{"formula": "ZB GaAs", "case": "complex of an O substitutional on As and a Se substitutional on As, charge +1, spin 1/2, about Cs symmetry, nucleus: O with 3 Ga at 2.01 to 2.02 Å, part of the defect, 2.98 Å from the atom with the most spin", "xc": "r2SCAN on HSE06 geometries", "remark": "this charge is never the stable one", "oxygen-17 quadrupole coupling constant (QCC) [MHz]": 6.70, "net unpaired spin inside the atomic Voronoi polyhedron [electrons]": 0.085}
{"formula": "HfZrO4", "sg": "Pc", "case": "S on O's site, polar orthorhombic phase, Hf and Zr in alternate (001) planes, charge +3, spin 1/2, on the O site with 2 Hf and 1 Zr at a mean 2.11 Å, about C1 symmetry, nucleus: O with 2 Hf at 2.11 to 2.43 Å and 2 Zr at 2.24 to 2.27 Å, 2.54 Å from the atom with the most spin", "xc": "r2SCAN on HSE06 geometries", "remark": "this charge is never the stable one", "oxygen-17 quadrupole coupling constant (QCC) [MHz]": -1.19, "net unpaired spin inside the atomic Voronoi polyhedron [electrons]": 0.025}
{"formula": "alpha-Al2O3", "sg": "R-3c", "case": "Zr on Al's site next to Zr on Al's site, charge +1, spin 1/2, about D3 symmetry, nucleus: O with 3 Al at 1.85 to 2.00 Å and 1 Zr at 2.02 Å, 2.02 Å from the atom with the most spin, mean of 6 alike", "xc": "HSE06", "remark": "the sign means little, as η is near 1", "oxygen-17 quadrupole coupling constant (QCC) [MHz]": 2.48, "asymmetry parameter η": 0.90}
{"formula": "hafnon (HfSiO₄)", "case": "complex of a La substitutional on Hf and a Si antisite on the Hf site, charge -2, spin 1/2, about C1 symmetry, nucleus: O with 1 Si at 1.59 Å and 1 Hf at 2.09 Å, 2.66 Å from the atom with the most spin", "xc": "r2SCAN on HSE06 geometries", "oxygen-17 quadrupole coupling constant (QCC) [MHz]": -2.51, "net unpaired spin inside the atomic Voronoi polyhedron [electrons]": 0.061}
{"formula": "rutile TiO2", "sg": "P42/mnm", "case": "Ni on Ti's site, charge -1, spin 1/2, about C2h symmetry, nucleus: O with 2 Ti at 1.87 to 2.02 Å and 1 Ni at 1.91 Å, 1.91 Å from the atom with the most spin, mean of 4 alike", "xc": "r2SCAN on HSE06 geometries", "oxygen-17 quadrupole coupling constant (QCC) [MHz]": -5.32, "net unpaired spin inside the atomic Voronoi polyhedron [electrons]": -0.028}
{"formula": "beta-Ga2O3", "sg": "C2/m", "case": "Fe on Ga's site next to Zn on Ga's site, charge +1, spin 3/2, on the Ga site with 4 O at a mean 1.84 Å and the Ga site with 6 O at a mean 2.00 Å, about C1 symmetry, nucleus: O with 1 Fe at 1.72 Å, 1 Zn at 2.07 Å and 1 Ga at 2.10 Å, 1.72 Å from the atom with the most spin", "xc": "r2SCAN on HSE06 geometries", "remark": "the ground state is unsure", "oxygen-17 quadrupole coupling constant (QCC) [MHz]": -5.07, "net unpaired spin inside the atomic Voronoi polyhedron [electrons]": 0.297}
{"formula": "m-HfO₂", "case": "Ca substitutional on Hf, charge -1, spin 1/2, about C1 symmetry, nucleus: O with 3 Hf at 2.04 to 2.19 Å, 2.74 Å from the atom with the most spin", "xc": "HSE06", "remark": "this charge is never the stable one; the sign means little, as η is near 1", "oxygen-17 quadrupole coupling constant (QCC) [MHz]": -1.42, "asymmetry parameter η": 0.98}
{"formula": "monoclinic ZrO₂", "sg": "P2₁/c", "case": "Ru substitutional on Zr, charge -3, spin 1/2, about C1 symmetry, nucleus: O with 1 Ru at 1.98 Å and 2 Zr at 1.98 to 2.08 Å, 1.98 Å from the atom with the most spin", "xc": "r2SCAN on HSE06 geometries", "remark": "this charge is never the stable one", "oxygen-17 quadrupole coupling constant (QCC) [MHz]": -2.14, "net unpaired spin inside the atomic Voronoi polyhedron [electrons]": 0.064}
{"formula": "alpha-quartz SiO2", "sg": "P3221", "case": "Ga on Si's site next to interstitial Cu, charge +1, spin 1/2, about C1 symmetry, nucleus: O with 2 Si at 1.68 Å and 1 Cu at 1.93 Å, 1.93 Å from the atom with the most spin", "xc": "r2SCAN on HSE06 geometries", "oxygen-17 quadrupole coupling constant (QCC) [MHz]": 5.07, "net unpaired spin inside the atomic Voronoi polyhedron [electrons]": 0.042}
{"formula": "ZrSiO4", "sg": "I41/amd", "case": "F on O's site next to N on O's site, charge -1, spin 1/2, about Cs symmetry, nucleus: O with 1 Si at 1.63 Å and 2 Zr at 2.18 to 2.32 Å, 2.32 Å from the atom with the most spin", "xc": "r2SCAN on HSE06 geometries", "remark": "this charge is never the stable one", "oxygen-17 quadrupole coupling constant (QCC) [MHz]": -3.06, "net unpaired spin inside the atomic Voronoi polyhedron [electrons]": 0.009}
{"formula": "tetragonal SrTiO₃", "case": "complex of a F substitutional on O and a Mg substitutional on Ti, charge 0, spin 1/2, on the O site with 4 Sr and 2 Ti at a mean 2.49 Å, about C1 symmetry, nucleus: O with 1 Ti at 1.84 Å, 1 Mg at 2.01 Å and 4 Sr at 2.72 to 2.85 Å, 2.78 Å from the atom with the most spin", "xc": "r2SCAN on HSE06 geometries", "remark": "this charge is never the stable one; some of the distortion may be the host's own", "oxygen-17 quadrupole coupling constant (QCC) [MHz]": -1.31, "net unpaired spin inside the atomic Voronoi polyhedron [electrons]": 0.064}
{"formula": "bixbyite In2O3", "sg": "Ia-3", "case": "Ga on In's site next to interstitial O, charge +1, spin 1/2, on the In site with 6 O at a mean 2.19 Å, about C1 symmetry, nucleus: O with 3 In at 2.11 to 2.26 Å and 1 Ga at 2.21 Å, 2.61 Å from the atom with the most spin", "xc": "r2SCAN on HSE06 geometries", "oxygen-17 quadrupole coupling constant (QCC) [MHz]": -1.74, "net unpaired spin inside the atomic Voronoi polyhedron [electrons]": 0.032}
{"formula": "periclase (MgO)", "case": "complex of a Li substitutional on Mg and a Mg vacancy, charge -1, spin 1, about C2v symmetry, nucleus: O with 5 Mg at 2.02 to 2.07 Å, 3.06 Å from the atom with the most spin, mean of 2 alike", "xc": "r2SCAN on HSE06 geometries", "oxygen-17 quadrupole coupling constant (QCC) [MHz]": 0.91, "net unpaired spin inside the atomic Voronoi polyhedron [electrons]": 0.101}
{"formula": "argutite (GeO₂)", "case": "Y substitutional on Ge, charge 0, spin 1/2, about Cs symmetry, nucleus: O with 2 Ge at 1.93 to 1.96 Å and 1 Y at 2.30 Å, with the most spin", "xc": "r2SCAN on HSE06 geometries", "oxygen-17 quadrupole coupling constant (QCC) [MHz]": -5.10, "net unpaired spin inside the atomic Voronoi polyhedron [electrons]": 0.491}
{"formula": "bixbyite Y₂O₃", "case": "Si substitutional on Y, charge 0, spin 1/2, on the Y site with 6 O at a mean 2.28 Å, about C1 symmetry, nucleus: O with 4 Y at 2.21 to 2.31 Å, 2.31 Å from the atom with the most spin", "xc": "r2SCAN on HSE06 geometries", "remark": "this charge is never the stable one", "oxygen-17 quadrupole coupling constant (QCC) [MHz]": -0.97, "net unpaired spin inside the atomic Voronoi polyhedron [electrons]": 0.039}
{"formula": "hexagonal La₂O₃", "sg": "P3̄m1", "case": "complex of an Y substitutional on La and an Y substitutional on La, charge -1, spin 1/2, about C1 symmetry, nucleus: O with 1 Y at 2.27 Å and 3 La at 2.33 to 2.46 Å, 4.62 Å from the atom with the most spin", "xc": "r2SCAN on HSE06 geometries", "remark": "the defect's images may have set the spin's place", "oxygen-17 quadrupole coupling constant (QCC) [MHz]": 0.83, "net unpaired spin inside the atomic Voronoi polyhedron [electrons]": 0.053}
{"formula": "zinc-blende GaP", "sg": "F4̄3m", "case": "complex of a Cd substitutional on Ga and an O substitutional on P, charge -1, spin 1/2, about C3v symmetry, nucleus: O with 3 Ga at 2.05 Å and 1 Cd at 2.43 Å, part of the defect, 2.05 Å from the atom with the most spin", "xc": "r2SCAN on HSE06 geometries", "remark": "this charge is never the stable one; probably depends on the cell's size", "oxygen-17 quadrupole coupling constant (QCC) [MHz]": 3.80, "net unpaired spin inside the atomic Voronoi polyhedron [electrons]": 0.082}
{"formula": "wurtzite ZnO", "sg": "P63mc", "case": "S on O's site next to a vacancy of Zn, charge +1, spin 1/2, about C1 symmetry, nucleus: O with 4 Zn at 1.93 to 2.01 Å, 3.7 Å from the atom with the most spin", "xc": "r2SCAN on HSE06 geometries", "oxygen-17 quadrupole coupling constant (QCC) [MHz]": -0.89, "net unpaired spin inside the atomic Voronoi polyhedron [electrons]": 0.024}